Relaxed structures from a DFT study of Sn on Hf's site next to interstitial H in HfO2 (P21/c)

They can include metastable forms and reference structures, such as a clean host or a free molecule. Learned potentials proposed many of the starting structures, and made any amorphous part.

A periodic cell (HHf47O96Sn, charge -3), relaxed in HSE06:
145
Lattice="-4.2489 10.3633 -5.2169 4.2489 10.3633 5.2169 11.0918 -5.1816 -5.2374" pbc="T T T"
Sn 7.866 5.398 -8.875
O 5.839 6.762 -7.762
O 6.708 9.083 -7.744
O 6.443 3.588 -7.641
O 8.496 0.895 -7.067
O 8.854 6.398 -7.118
O 8.496 11.283 -7.06
O 3.314 6.016 -6.994
Hf 5.11 10.109 -6.76
Hf 5.197 5.011 -6.733
Hf 7.288 2.339 -6.301
H 7.085 5.471 -6.307
Hf 7.274 7.417 -6.308
Hf 2.213 7.546 -6.308
O 8.962 -1.649 -6.032
O 3.906 3.482 -5.998
O 8.984 3.53 -6.039
O -1.208 8.637 -6.036
O 3.882 8.669 -6.002
O 8.968 8.724 -5.956
O 10.735 -3.78 -5.533
O 10.846 1.28 -5.36
O 0.639 11.618 -5.352
O 5.731 11.607 -5.354
O 5.738 1.229 -5.336
O 0.631 6.422 -5.348
O 10.909 6.447 -5.323
O 10.85 11.557 -5.346
O 5.545 6.454 -5.154
O 1.101 9.112 -5.117
O 6.204 9.091 -5.116
O 6.199 3.847 -5.022
O -2.111 12.143 -4.546
O 8.071 1.695 -4.42
O 8.032 6.878 -4.415
O 2.874 6.964 -4.37
O 2.944 12.086 -4.428
O 8.039 12.059 -4.44
Hf 9.788 -2.388 -4.151
Hf 9.758 2.826 -4.159
Hf 9.748 7.988 -4.158
Hf 4.637 2.815 -4.126
Hf -0.432 7.966 -4.148
Hf 4.647 7.991 -4.109
Hf -0.466 13.173 -4.143
Hf 4.66 13.165 -4.147
Hf 9.747 13.167 -4.146
Hf 6.883 0.205 -3.696
Hf 11.978 0.219 -3.711
Hf 1.767 5.402 -3.697
Hf 6.835 5.389 -3.724
Hf 11.99 5.41 -3.709
Hf 1.772 10.574 -3.7
Hf 6.871 10.558 -3.719
Hf 11.984 10.568 -3.73
Hf 6.904 15.76 -3.688
O 8.59 -0.883 -3.414
O 3.481 4.335 -3.411
O 8.568 4.302 -3.422
O 8.558 9.447 -3.388
O -1.433 9.49 -3.385
O 3.497 9.538 -3.407
O 3.475 14.663 -3.423
O 8.588 14.698 -3.43
O 10.402 11.566 -2.772
O 5.318 1.328 -2.731
O 10.413 1.351 -2.749
O 0.196 6.519 -2.726
O 5.294 6.533 -2.653
O 10.395 6.498 -2.745
O 0.294 11.725 -2.738
O 5.327 11.694 -2.75
O 5.289 16.878 -2.739
O 5.792 -1.342 -2.503
O 0.673 3.86 -2.515
O 5.772 3.851 -2.469
O 10.881 3.854 -2.523
O 0.789 9.034 -2.468
O 5.8 9.028 -2.499
O 10.895 8.993 -2.521
O 0.671 14.232 -2.47
O 5.783 14.2 -2.513
O 2.519 0.874 -1.849
O 7.628 0.867 -1.817
O 7.603 6.041 -1.815
O 2.501 6.057 -1.802
O 12.712 6.069 -1.846
O 7.627 11.23 -1.823
O 2.542 11.253 -1.798
O 2.51 16.393 -1.805
Hf 4.217 -0.223 -1.531
Hf -0.898 4.965 -1.522
Hf 4.23 4.98 -1.506
Hf 9.323 4.971 -1.543
Hf 9.341 10.132 -1.542
Hf -0.848 10.178 -1.524
Hf 4.237 10.161 -1.532
Hf -0.927 15.306 -1.503
Hf 4.235 15.331 -1.541
Hf 1.325 2.372 -1.112
Hf 6.447 2.365 -1.096
Hf 11.537 2.383 -1.108
Hf 6.439 7.548 -1.081
Hf 1.343 7.563 -1.083
Hf 11.553 7.554 -1.1
Hf 1.349 12.747 -1.086
Hf 6.485 12.757 -1.102
Hf 1.299 17.927 -1.094
O 3.06 3.499 -0.831
O 8.158 3.456 -0.818
O 13.152 3.539 -0.799
O 3.071 8.647 -0.801
O 8.156 8.626 -0.808
O 3.063 13.83 -0.808
O 4.871 6.437 -0.08
O 9.975 6.438 -0.134
O 4.9 11.628 -0.146
O 0.126 19.312 -0.061
O 5.367 3.926 0.127
O 10.448 3.928 0.105
O 0.247 3.962 0.09
O 0.246 9.109 0.123
O 5.369 9.105 0.092
O 10.462 9.1 0.103
O 0.256 14.254 0.125
O 5.371 14.291 0.104
O 2.079 6.914 0.802
O 7.183 6.894 0.805
O 12.275 6.917 0.779
O 2.111 12.071 0.797
O 7.19 12.076 0.783
O 2.067 17.272 0.795
Hf 3.796 7.995 1.088
Hf 8.909 7.977 1.075
Hf 3.811 13.171 1.073
Hf 6.002 5.393 1.545
Hf 6.016 10.572 1.495
O 2.623 4.329 1.805
O 2.606 9.485 1.815
O 7.743 9.488 1.789
O 2.62 14.662 1.805
O 4.472 11.688 2.429
O 4.445 6.537 2.506
O 4.947 9.045 2.667
Hf 3.356 10.148 3.702

A periodic cell (HHf47O96Sn, charge -2, net moment 1 μB), relaxed in HSE06:
145
Lattice="-4.2489 10.3633 -5.2169 4.2489 10.3633 5.2169 11.0918 -5.1816 -5.2374" pbc="T T T"
Hf 7.738 5.532 -8.874
H 7.657 7.479 -8.517
O 5.927 6.456 -7.841
O 6.631 3.843 -7.719
O 6.583 9.136 -7.669
O 8.471 0.866 -7.04
O 3.295 5.997 -6.981
O 8.497 11.25 -7.041
O 8.432 5.952 -6.944
Hf 5.065 4.955 -6.72
Hf 5.052 10.161 -6.733
Hf 7.29 7.559 -6.422
Hf 7.301 2.379 -6.327
Hf 2.178 7.551 -6.296
O 9.021 8.627 -6.075
O 9.028 -1.724 -6.009
O 3.899 3.421 -6.021
O 9.032 3.432 -6.03
O -1.205 8.642 -6.015
O 3.891 8.642 -6.024
O 5.74 1.253 -5.355
O 10.846 1.294 -5.355
O 10.843 6.438 -5.354
O 0.698 11.613 -5.352
O 10.85 11.616 -5.355
O 10.769 -3.971 -5.256
O 0.615 6.427 -5.33
O 5.726 6.437 -5.307
O 5.749 11.637 -5.347
O 6.214 3.919 -5.107
O 1.096 9.101 -5.095
O 6.206 9.112 -5.113
O -1.9 11.842 -4.552
O 8.043 1.726 -4.425
O 2.926 6.919 -4.407
O 8.036 6.92 -4.449
O 2.962 12.085 -4.424
O 8.062 12.083 -4.438
Hf 4.663 7.981 -4.151
Hf 9.749 7.974 -4.166
Hf 9.848 -2.399 -4.101
Hf 4.64 2.797 -4.142
Hf 9.765 2.807 -4.147
Hf -0.484 8.009 -4.118
Hf -0.415 13.162 -4.135
Hf 4.664 13.178 -4.147
Hf 9.786 13.203 -4.146
Hf 6.886 0.208 -3.708
Hf 11.972 0.231 -3.704
Hf 1.739 5.39 -3.704
Hf 6.882 5.415 -3.725
Hf 11.991 5.398 -3.705
Hf 1.772 10.58 -3.706
Hf 6.882 10.581 -3.726
Hf 11.976 10.57 -3.712
Hf 6.885 15.771 -3.697
O 8.572 -0.877 -3.409
O 3.476 4.315 -3.427
O 8.598 4.326 -3.437
O -1.659 9.464 -3.362
O 3.486 9.498 -3.426
O 8.598 9.496 -3.444
O 8.553 14.641 -3.399
O 3.479 14.677 -3.416
O 5.315 11.691 -2.754
O 5.306 1.336 -2.744
O 10.421 1.368 -2.731
O 0.186 6.543 -2.719
O 5.316 6.528 -2.725
O 10.419 6.519 -2.744
O 0.213 11.692 -2.712
O 10.415 11.698 -2.744
O 5.29 16.883 -2.733
O 0.619 3.919 -2.59
O 5.786 -1.335 -2.498
O 5.793 3.858 -2.51
O 10.902 3.862 -2.508
O 0.691 9.04 -2.492
O 5.793 9.029 -2.509
O 10.892 9.025 -2.507
O 0.684 14.213 -2.493
O 5.772 14.2 -2.516
O 2.537 0.835 -1.914
O 7.606 0.895 -1.827
O 2.502 6.048 -1.815
O 7.622 6.061 -1.83
O 12.73 6.055 -1.822
O 2.52 11.245 -1.82
O 7.615 11.22 -1.833
O 2.505 16.425 -1.812
Hf 4.215 -0.214 -1.538
Hf -0.899 4.949 -1.513
Hf 4.244 4.993 -1.544
Hf 9.345 4.98 -1.542
Hf -0.896 10.125 -1.514
Hf 4.225 10.143 -1.542
Hf 9.339 10.147 -1.545
Hf -0.895 15.321 -1.533
Hf 4.222 15.327 -1.531
Sn 1.451 2.383 -1.059
Hf 6.447 2.393 -1.103
Hf 11.57 2.39 -1.097
Hf 1.323 7.552 -1.095
Hf 6.446 7.562 -1.098
Hf 11.58 7.563 -1.08
Hf 1.326 12.732 -1.084
Hf 6.437 12.73 -1.113
Hf 1.318 17.93 -1.075
O 3.171 3.481 -0.791
O 8.174 3.472 -0.82
O 13.275 3.486 -0.809
O 3.041 8.65 -0.807
O 8.16 8.644 -0.825
O 3.034 13.836 -0.801
O 4.879 11.619 -0.163
O 4.878 6.442 -0.119
O 9.987 6.441 -0.132
O 5.416 3.933 0.123
O 10.478 3.938 0.098
O 0.243 9.113 0.115
O 5.349 9.093 0.094
O 10.462 9.11 0.099
O 0.224 14.285 0.106
O 5.362 14.277 0.078
O 0.26 19.474 0.117
O 0.19 4.02 0.155
O 2.077 6.889 0.789
O 7.193 6.894 0.779
O 12.283 6.916 0.814
O 2.06 12.073 0.786
O 7.18 12.067 0.769
O 2.072 17.246 0.802
Hf 3.778 7.991 1.087
Hf 8.91 7.987 1.073
Hf 3.79 13.165 1.086
Hf 6.017 5.407 1.522
Hf 5.997 10.575 1.492
O 2.598 4.274 1.796
O 2.583 9.456 1.82
O 7.727 9.46 1.785
O 2.552 14.629 1.823
O 4.365 11.604 2.379
O 4.435 6.507 2.487
O 4.922 9.008 2.712
Hf 3.387 10.175 3.707

A periodic cell (HHf47O96Sn, charge -1), relaxed in HSE06:
145
Lattice="-4.2489 10.3633 -5.2169 4.2489 10.3633 5.2169 11.0918 -5.1816 -5.2374" pbc="T T T"
Hf 7.742 5.538 -8.865
H 7.662 7.517 -8.448
O 5.93 6.428 -7.888
O 6.629 3.835 -7.718
O 6.546 9.151 -7.649
O 8.496 11.245 -7.056
O 8.475 0.856 -7.038
O 3.305 6.011 -6.999
O 8.428 5.945 -6.941
Sn 5.023 10.203 -6.782
Hf 5.067 4.951 -6.723
Hf 7.286 7.57 -6.404
Hf 7.303 2.376 -6.329
Hf 2.199 7.567 -6.307
O 9.03 8.624 -6.071
O 9.048 -1.728 -6.011
O 3.888 3.428 -6.018
O 9.044 3.418 -6.043
O -1.22 8.668 -6.01
O 3.916 8.667 -6.016
O 5.735 1.248 -5.358
O 10.86 6.434 -5.353
O 0.668 11.624 -5.358
O 5.728 11.578 -5.367
O 10.851 11.621 -5.352
O 10.875 -3.89 -5.337
O 10.856 1.251 -5.346
O 0.622 6.448 -5.336
O 5.73 6.426 -5.318
O 6.215 3.91 -5.107
O 1.093 9.113 -5.105
O 6.255 9.062 -5.072
O -1.976 11.905 -4.598
O 8.039 1.721 -4.429
O 2.937 6.916 -4.427
O 8.055 6.899 -4.447
O 2.944 12.087 -4.426
O 8.04 12.072 -4.445
Hf 9.754 7.969 -4.165
Hf -0.45 13.161 -4.162
Hf 9.832 -2.394 -4.093
Hf 4.642 2.802 -4.144
Hf 9.758 2.807 -4.148
Hf -0.482 8.013 -4.123
Hf 4.679 7.993 -4.146
Hf 4.649 13.173 -4.139
Hf 9.773 13.191 -4.138
Hf 6.86 0.208 -3.734
Hf 11.987 0.22 -3.71
Hf 1.756 5.413 -3.708
Hf 6.88 5.413 -3.725
Hf 11.992 5.398 -3.708
Hf 1.767 10.582 -3.706
Hf 6.879 10.555 -3.723
Hf 11.981 10.571 -3.711
Hf 6.881 15.761 -3.697
O 8.559 -0.885 -3.443
O 3.472 4.315 -3.427
O 8.595 4.313 -3.431
O -1.653 9.495 -3.382
O 3.476 9.492 -3.412
O 8.606 9.488 -3.435
O 8.542 14.623 -3.399
O 3.467 14.671 -3.414
O 5.307 1.335 -2.747
O 10.415 1.369 -2.737
O 0.188 6.521 -2.723
O 5.314 6.518 -2.723
O 10.429 6.515 -2.74
O 0.194 11.698 -2.726
O 5.31 11.69 -2.748
O 10.419 11.689 -2.746
O 5.292 16.883 -2.737
O 5.775 -1.331 -2.505
O 0.677 3.851 -2.501
O 5.78 3.853 -2.507
O 10.91 3.861 -2.507
O 0.68 9.029 -2.496
O 5.784 9.027 -2.491
O 10.91 9.023 -2.51
O 0.68 14.216 -2.499
O 5.764 14.203 -2.503
O 2.535 0.903 -1.893
O 7.585 0.887 -1.835
O 2.508 6.069 -1.825
O 7.625 6.058 -1.828
O 12.745 6.06 -1.825
O 2.508 11.245 -1.818
O 7.614 11.218 -1.827
O 2.501 16.433 -1.811
Hf 4.217 -0.209 -1.534
Hf -0.893 4.954 -1.511
Hf 4.224 4.978 -1.54
Hf 9.343 4.971 -1.54
Hf -0.898 10.13 -1.516
Hf 4.216 10.143 -1.535
Hf 9.336 10.139 -1.548
Hf -0.892 15.321 -1.529
Hf 4.221 15.338 -1.527
Hf 1.354 2.363 -1.101
Hf 6.442 2.394 -1.103
Hf 11.561 2.372 -1.101
Hf 1.322 7.555 -1.09
Hf 6.442 7.551 -1.095
Hf 11.582 7.558 -1.083
Hf 1.326 12.739 -1.09
Hf 6.437 12.725 -1.109
Hf 1.317 17.934 -1.071
O 3.046 3.49 -0.815
O 8.162 3.471 -0.813
O 13.267 3.474 -0.813
O 8.156 8.64 -0.818
O 3.034 8.652 -0.797
O 3.038 13.837 -0.8
O 4.87 6.438 -0.117
O 9.995 6.433 -0.129
O 4.866 11.617 -0.127
O 0.273 3.933 0.124
O 5.36 3.93 0.104
O 10.466 3.912 0.103
O 0.243 9.105 0.118
O 5.349 9.097 0.107
O 10.462 9.098 0.094
O 0.236 14.287 0.109
O 5.35 14.292 0.106
O 0.226 19.508 0.131
O 2.072 6.896 0.796
O 7.186 6.89 0.785
O 12.311 6.887 0.793
O 2.078 12.079 0.796
O 7.181 12.065 0.773
O 2.066 17.264 0.806
Hf 3.784 7.991 1.087
Hf 8.9 7.981 1.073
Hf 3.79 13.175 1.083
Hf 6.004 5.401 1.524
Hf 6.009 10.576 1.502
O 2.605 4.286 1.797
O 2.615 9.488 1.82
O 7.718 9.472 1.795
O 2.609 14.665 1.814
O 4.438 6.519 2.492
O 4.446 11.696 2.495
O 4.923 9.033 2.726
Hf 3.368 10.152 3.714

A periodic cell (HHf47O96Sn, charge +1), relaxed in HSE06:
145
Lattice="-4.2489 10.3633 -5.2169 4.2489 10.3633 5.2169 11.0918 -5.1816 -5.2374" pbc="T T T"
Sn 7.692 5.286 -8.851
O 6.18 6.474 -7.986
O 6.651 3.83 -7.72
O 6.664 8.993 -7.739
O 8.488 11.23 -7.054
O 8.474 0.864 -7.036
O 8.472 6.047 -7.035
O 3.367 6.056 -7.036
Hf 5.092 10.137 -6.759
Hf 5.06 4.959 -6.74
Hf 7.307 2.365 -6.301
Hf 2.192 7.564 -6.315
Hf 7.297 7.552 -6.289
O 9.034 -1.727 -6.046
O 3.902 3.456 -6.018
O 9.029 3.461 -6.05
O -1.201 8.637 -6.029
O 3.913 8.642 -6.032
O 9.017 8.642 -6.028
O 10.89 -3.907 -5.378
O 10.854 1.253 -5.35
O 10.85 11.623 -5.35
O 5.737 1.252 -5.333
O 5.73 6.435 -5.347
O 10.85 6.438 -5.35
O 0.622 6.45 -5.337
O 0.612 11.64 -5.326
O 5.736 11.615 -5.348
O 6.214 3.92 -5.114
O 1.107 9.12 -5.116
O 6.219 9.103 -5.117
O 8.053 1.719 -4.425
O 2.934 6.905 -4.426
O 8.045 6.9 -4.418
O 2.923 12.093 -4.42
O 8.041 12.072 -4.44
O -2.256 12.191 -4.281
Hf 9.756 -2.389 -4.165
Hf 9.768 2.808 -4.151
Hf 4.65 2.8 -4.134
Hf -0.465 7.992 -4.145
Hf 4.649 7.986 -4.139
Hf 9.764 7.99 -4.145
Hf -0.308 13.216 -4.134
Hf 4.655 13.169 -4.143
Hf 9.74 13.153 -4.148
H -2.647 12.922 -3.773
Hf 6.876 0.207 -3.707
Hf 11.988 0.225 -3.718
Hf 1.76 5.408 -3.708
Hf 6.87 5.389 -3.701
Hf 11.989 5.395 -3.712
Hf 1.767 10.573 -3.695
Hf 6.866 10.574 -3.703
Hf 11.98 10.581 -3.714
Hf 6.869 15.756 -3.709
O 8.601 -0.876 -3.432
O 3.469 4.306 -3.411
O 8.592 4.311 -3.428
O 3.475 9.492 -3.417
O 8.587 9.492 -3.422
O -1.613 9.554 -3.45
O 3.491 14.689 -3.426
O 8.583 14.659 -3.413
O 5.311 1.329 -2.723
O 10.428 1.325 -2.743
O 0.192 6.52 -2.727
O 5.303 6.512 -2.732
O 10.421 6.515 -2.737
O 0.205 11.722 -2.722
O 5.301 11.696 -2.733
O 10.414 11.697 -2.732
O 5.31 16.882 -2.732
O 5.79 -1.332 -2.509
O 5.783 3.842 -2.504
O 10.902 3.844 -2.516
O 0.669 3.853 -2.511
O 0.652 9.035 -2.504
O 5.784 9.027 -2.503
O 10.901 9.03 -2.519
O 0.696 14.229 -2.513
O 5.79 14.207 -2.507
O 2.486 0.872 -1.754
O 7.625 0.86 -1.818
O 2.497 6.049 -1.813
O 7.612 6.046 -1.81
O 12.731 6.054 -1.828
O 2.497 11.225 -1.804
O 7.614 11.238 -1.818
O 2.508 16.427 -1.806
Hf 4.219 -0.212 -1.526
Hf -0.903 4.977 -1.529
Hf 4.213 4.97 -1.536
Hf 9.336 4.968 -1.538
Hf 4.22 10.147 -1.525
Hf -0.882 10.158 -1.511
Hf 9.331 10.15 -1.538
Hf -0.896 15.326 -1.522
Hf 4.23 15.335 -1.534
Hf 1.301 2.408 -1.154
Hf 6.464 2.369 -1.111
Hf 11.552 2.373 -1.107
Hf 1.326 7.558 -1.091
Hf 6.443 7.56 -1.098
Hf 11.549 7.557 -1.107
Hf 1.334 12.74 -1.082
Hf 6.435 12.735 -1.093
Hf 1.329 17.922 -1.084
O 3.058 3.446 -0.776
O 8.17 3.451 -0.823
O 13.282 3.454 -0.824
O 3.044 8.639 -0.808
O 8.16 8.649 -0.81
O 3.047 13.827 -0.819
O 4.879 6.442 -0.12
O 9.986 6.44 -0.126
O 4.872 11.621 -0.122
O 0.263 3.916 0.112
O 5.397 3.949 0.101
O 10.473 3.922 0.096
O 0.246 9.105 0.112
O 5.353 9.112 0.115
O 10.477 9.105 0.096
O 0.239 14.292 0.103
O 5.353 14.298 0.101
O 0.226 19.496 0.143
O 2.079 6.887 0.794
O 7.189 6.927 0.798
O 12.301 6.89 0.777
O 2.066 12.09 0.798
O 7.174 12.084 0.811
O 2.057 17.288 0.815
Hf 3.788 7.989 1.084
Hf 8.91 7.998 1.075
Hf 3.781 13.177 1.064
Hf 6.037 5.433 1.52
Hf 6.006 10.574 1.523
O 2.593 4.239 1.816
O 2.616 9.497 1.803
O 7.728 9.506 1.809
O 2.615 14.688 1.795
O 4.441 6.514 2.493
O 4.445 11.709 2.475
O 4.919 9.033 2.734
Hf 3.353 10.159 3.697

A periodic cell (HHf47O96Sn, charge +1), relaxed in HSE06:
145
Lattice="-4.2489 10.3633 -5.2169 4.2489 10.3633 5.2169 11.0918 -5.1816 -5.2374" pbc="T T T"
Sn 7.693 5.284 -8.85
O 6.181 6.473 -7.986
O 6.652 3.828 -7.721
O 6.664 8.991 -7.74
O 8.488 11.228 -7.054
O 8.474 0.862 -7.037
O 8.473 6.045 -7.035
O 3.367 6.054 -7.036
Hf 5.093 10.136 -6.76
Hf 5.06 4.957 -6.741
Hf 7.307 2.363 -6.302
Hf 2.192 7.563 -6.316
Hf 7.298 7.55 -6.29
O 9.029 3.459 -6.05
O 9.035 -1.729 -6.047
O 3.903 3.455 -6.018
O -1.2 8.636 -6.029
O 3.914 8.64 -6.033
O 9.018 8.64 -6.029
O 10.89 -3.908 -5.379
O 10.854 1.252 -5.351
O 10.85 11.622 -5.351
O 5.738 1.25 -5.333
O 0.622 6.449 -5.337
O 5.731 6.434 -5.347
O 10.851 6.436 -5.35
O 0.612 11.638 -5.327
O 5.737 11.613 -5.349
O 6.215 3.919 -5.114
O 1.108 9.118 -5.117
O 6.219 9.101 -5.117
O 8.053 1.717 -4.425
O 2.934 6.903 -4.426
O 8.045 6.898 -4.418
O 2.923 12.092 -4.421
O 8.042 12.071 -4.44
O -2.256 12.189 -4.282
Hf 9.757 -2.391 -4.166
Hf 9.768 2.807 -4.151
Hf 4.65 2.798 -4.134
Hf -0.464 7.99 -4.146
Hf 4.65 7.985 -4.14
Hf 9.765 7.989 -4.145
Hf -0.308 13.215 -4.135
Hf 4.655 13.167 -4.144
Hf 9.741 13.151 -4.148
H -2.646 12.92 -3.774
Hf 6.877 0.206 -3.707
Hf 11.989 0.224 -3.719
Hf 1.76 5.406 -3.709
Hf 6.871 5.387 -3.701
Hf 11.99 5.393 -3.712
Hf 1.768 10.572 -3.695
Hf 6.866 10.572 -3.704
Hf 11.981 10.579 -3.715
Hf 6.87 15.754 -3.71
O 8.601 -0.878 -3.432
O 3.469 4.304 -3.411
O 8.592 4.309 -3.429
O 3.476 9.49 -3.418
O 8.587 9.49 -3.423
O -1.612 9.552 -3.45
O 3.491 14.687 -3.426
O 8.583 14.658 -3.413
O 5.312 1.328 -2.723
O 10.428 1.324 -2.744
O 0.192 6.519 -2.728
O 5.304 6.511 -2.733
O 10.422 6.514 -2.737
O 0.205 11.721 -2.723
O 5.301 11.694 -2.733
O 10.415 11.695 -2.732
O 5.311 16.88 -2.732
O 5.791 -1.333 -2.51
O 5.784 3.841 -2.505
O 10.903 3.842 -2.517
O 0.67 3.851 -2.512
O 0.653 9.033 -2.504
O 5.784 9.026 -2.504
O 10.902 9.028 -2.519
O 0.696 14.228 -2.514
O 5.79 14.206 -2.507
O 2.487 0.871 -1.755
O 7.625 0.858 -1.818
O 2.498 6.047 -1.814
O 7.612 6.044 -1.811
O 12.731 6.053 -1.828
O 2.497 11.223 -1.804
O 7.614 11.237 -1.819
O 2.508 16.426 -1.806
Hf 4.219 -0.214 -1.527
Hf -0.902 4.975 -1.529
Hf 4.214 4.968 -1.537
Hf 9.336 4.967 -1.539
Hf 4.22 10.146 -1.525
Hf 9.331 10.148 -1.539
Hf -0.881 10.156 -1.511
Hf -0.895 15.324 -1.522
Hf 4.231 15.333 -1.534
Hf 1.302 2.406 -1.155
Hf 6.465 2.367 -1.111
Hf 11.553 2.372 -1.107
Hf 1.327 7.556 -1.091
Hf 6.444 7.558 -1.098
Hf 11.55 7.556 -1.108
Hf 1.335 12.738 -1.082
Hf 6.435 12.733 -1.093
Hf 1.329 17.921 -1.084
O 3.058 3.445 -0.776
O 8.171 3.449 -0.824
O 13.283 3.452 -0.824
O 3.044 8.637 -0.808
O 8.16 8.647 -0.811
O 3.047 13.826 -0.82
O 4.879 6.441 -0.12
O 9.987 6.438 -0.126
O 4.872 11.62 -0.123
O 0.264 3.915 0.111
O 5.397 3.947 0.101
O 10.473 3.921 0.095
O 0.246 9.103 0.112
O 5.354 9.11 0.115
O 10.478 9.103 0.095
O 0.24 14.291 0.102
O 5.353 14.296 0.1
O 0.226 19.495 0.142
O 2.08 6.885 0.794
O 7.189 6.925 0.798
O 12.301 6.888 0.777
O 2.067 12.088 0.797
O 7.174 12.082 0.811
O 2.057 17.286 0.815
Hf 3.789 7.988 1.083
Hf 8.911 7.996 1.075
Hf 3.782 13.175 1.063
Hf 6.037 5.432 1.52
Hf 6.007 10.572 1.522
O 2.593 4.237 1.815
O 2.617 9.495 1.802
O 7.729 9.504 1.809
O 2.615 14.686 1.795
O 4.441 6.513 2.492
O 4.445 11.708 2.475
O 4.919 9.031 2.734
Hf 3.353 10.158 3.697

A periodic cell (HHf47O96Sn, net moment 1 μB), relaxed in HSE06:
145
Lattice="-4.2489 10.3633 -5.2169 4.2489 10.3633 5.2169 11.0918 -5.1816 -5.2374" pbc="T T T"
Hf 7.721 5.381 -8.911
H 8.206 7.752 -8.287
O 6.133 6.511 -7.953
O 6.638 3.84 -7.736
O 6.569 9.095 -7.685
O 8.48 11.235 -7.052
O 8.471 0.856 -7.042
O 8.434 5.96 -6.986
O 3.359 6.053 -7.041
Hf 5.078 4.968 -6.751
Sn 5.034 10.194 -6.797
Hf 7.3 2.37 -6.324
Hf 2.205 7.571 -6.318
Hf 7.3 7.572 -6.334
O 9.034 3.426 -6.054
O 9.026 -1.733 -6.041
O 3.9 3.461 -6.033
O -1.211 8.645 -6.026
O 9.034 8.637 -6.048
O 3.926 8.667 -6.025
O 10.852 1.245 -5.35
O 5.724 1.252 -5.353
O 10.852 6.433 -5.353
O 5.724 11.566 -5.37
O 10.844 11.616 -5.352
O 10.863 -3.928 -5.341
O 0.628 6.447 -5.344
O 5.73 6.425 -5.341
O 0.621 11.626 -5.341
O 6.217 3.916 -5.123
O 1.1 9.112 -5.117
O 6.255 9.061 -5.071
O 8.033 1.719 -4.436
O 2.939 6.91 -4.439
O 8.053 6.898 -4.433
O -2.142 12.052 -4.428
O 2.926 12.083 -4.429
O 8.022 12.081 -4.436
Hf 9.751 2.805 -4.157
Hf 9.764 7.979 -4.156
Hf 9.749 13.162 -4.151
Hf 9.745 -2.377 -4.142
Hf 4.643 2.811 -4.147
Hf -0.464 7.988 -4.14
Hf 4.667 7.996 -4.143
Hf -0.43 13.177 -4.145
Hf 4.64 13.163 -4.144
Hf 6.838 0.216 -3.732
Hf 11.979 0.222 -3.715
Hf 1.759 5.409 -3.71
Hf 6.871 5.402 -3.72
Hf 11.985 5.392 -3.715
Hf 1.76 10.574 -3.701
Hf 6.868 10.553 -3.714
Hf 11.982 10.573 -3.717
Hf 6.865 15.752 -3.709
O 8.55 -0.873 -3.45
O 3.471 4.316 -3.424
O 8.587 4.309 -3.435
O -1.641 9.491 -3.417
O 3.473 9.49 -3.412
O 8.598 9.492 -3.431
O 3.475 14.67 -3.421
O 8.579 14.667 -3.428
O 5.294 1.337 -2.738
O 10.4 1.348 -2.74
O 0.187 6.513 -2.728
O 5.307 6.516 -2.731
O 10.419 6.511 -2.741
O 0.186 11.698 -2.725
O 5.304 11.695 -2.743
O 10.414 11.693 -2.744
O 5.303 16.88 -2.736
O 5.776 -1.333 -2.514
O 0.672 3.848 -2.494
O 5.778 3.85 -2.512
O 10.9 3.847 -2.516
O 0.671 9.024 -2.506
O 5.78 9.029 -2.49
O 10.902 9.022 -2.518
O 0.675 14.21 -2.507
O 5.78 14.209 -2.507
O 2.498 0.874 -1.814
O 7.58 0.879 -1.837
O 7.613 6.048 -1.823
O 12.729 6.049 -1.827
O 2.502 6.061 -1.821
O 2.499 11.235 -1.815
O 7.61 11.226 -1.819
O 2.501 16.417 -1.813
Hf 4.214 -0.215 -1.532
Hf -0.9 4.961 -1.524
Hf 4.215 4.971 -1.538
Hf 9.329 4.961 -1.544
Hf -0.9 10.139 -1.522
Hf 4.214 10.146 -1.529
Hf 9.326 10.141 -1.547
Hf -0.893 15.33 -1.528
Hf 4.222 15.332 -1.53
Hf 1.322 2.377 -1.094
Hf 6.433 2.383 -1.102
Hf 11.548 2.368 -1.108
Hf 11.55 7.55 -1.108
Hf 1.321 7.557 -1.091
Hf 6.436 7.551 -1.097
Hf 1.325 12.736 -1.088
Hf 6.438 12.732 -1.102
Hf 1.323 17.92 -1.086
O 3.044 3.464 -0.808
O 8.155 3.456 -0.819
O 13.267 3.456 -0.824
O 3.036 8.646 -0.802
O 8.153 8.637 -0.818
O 3.043 13.826 -0.809
O 4.868 6.437 -0.119
O 9.983 6.426 -0.131
O 4.87 11.62 -0.123
O 0.243 3.911 0.136
O 5.36 3.931 0.101
O 10.459 3.904 0.098
O 0.235 9.103 0.11
O 5.348 9.105 0.112
O 10.459 9.099 0.088
O 0.244 14.287 0.106
O 5.35 14.293 0.106
O 0.231 19.466 0.122
O 2.062 6.903 0.8
O 7.181 6.899 0.791
O 12.289 6.893 0.779
O 2.069 12.081 0.798
O 7.176 12.084 0.791
O 2.066 17.262 0.799
Hf 3.783 7.989 1.083
Hf 8.896 7.984 1.072
Hf 3.786 13.171 1.078
Hf 6.009 5.402 1.518
Hf 6.004 10.579 1.515
O 2.618 4.318 1.789
O 2.611 9.492 1.807
O 7.72 9.491 1.795
O 2.612 14.673 1.803
O 4.441 6.517 2.492
O 4.437 11.699 2.494
O 4.917 9.03 2.724
Hf 3.353 10.147 3.698
